DFT (LDA) predicts that a CuInP2S6-type monolayer of CuGaP2S6 in its polar form (the polar form is taken with its dipole pointing up, doped by two symmetric gates, carriers at 300 K, atoms held fixed) (remark: not checked against measurements; rough if the carriers fill a light pocket) has a Fermi level position with respect to the VBM for 10×10¹³ holes/cm² of -97 meV, a Fermi level position with respect to the VBM for 3×10¹³ holes/cm² of -23 meV, a Fermi level position with respect to the VBM for 1×10¹³ holes/cm² of 18 meV, a μ − E_CBM at an areal electron density of 1×10¹³ cm⁻² of 78 meV and a μ − E_CBM at an areal electron density of 3×10¹³ cm⁻² of 199 meV.